[r²SCAN] L21 Fe2TiGa (100) surface: E_surf = 1.93 J/m2
[r²SCAN] SrCa(CO3)2 (Pmc21, No. 26): mass per unit volume = 3.34 g cm⁻³, energy relative to competing phases = 3 meV atom⁻¹, cohesive energy per atom = 6.06 eV atom⁻¹